hexagonal Hf2PbC (P6_3/mmc), (0001) in-plane biaxial strain of -1.5%; DFT (PBEsol); lowest Γ-point phonon frequency excluding acoustic modes (imaginary reported as negative): 44.29 cm-1